With HISS, we obtain for one F atom replacing one O atom in amorphous In-Ga-Zn oxide (In:Ga:Zn atomic ratio 2:1:1) (at an O site originally bonded to Ga at 1.86 Å, Ga at 1.88 Å, Zn at 2.10 Å, In at 2.14 Å) (remark: a learned potential made the glass; not checked against measurements; one site in one model; includes a lasting rearrangement of the glass) a Fermi level, counted upwards from the conduction band minimum, at which the ion takes two electrons and parts into a neutral O vacancy and a distant ion (charge +1) of 0.39 eV.

With r2SCAN meta-GGA, we obtain for amorphous indium gallium oxide (3:1 In:Ga) with one O replaced by F (mean over sites) (remark: a learned potential made the glass; not checked against measurements; the sites that gave a value needn't be typical; some of the neutral vacancies are shallow in r2SCAN, and may ionise in a larger cell) a Fermi level, counted upwards from the conduction band minimum, at which the ion takes two electrons and parts into a neutral O vacancy and a distant ion (charge +1) of 1.09 eV.

With DD-PBE0, we obtain for one F atom replacing one O atom in amorphous In-Ga-Zn oxide (In:Ga:Zn atomic ratio 1:2:1) (mean over sites) (remark: a learned potential made the glass; not checked against measurements; the sites that gave a value needn't be typical) a Fermi level, counted upwards from the conduction band minimum, at which the ion takes two electrons and parts into a neutral O vacancy and a distant ion (charge +1) of 0.08 eV.

With HISS, we obtain for low-density amorphous InGaZnO4 (5.53 g/cm³) with one O atom replaced by F (at an O site originally bonded to Ga at 1.81 Å, Ga at 1.90 Å, In at 2.14 Å) (remark: a learned potential made the glass; not checked against measurements; one site in one model) a Fermi level, counted upwards from the conduction band minimum, at which the ion takes two electrons and parts into a neutral O vacancy and a distant ion (charge +1) of -0.05 eV.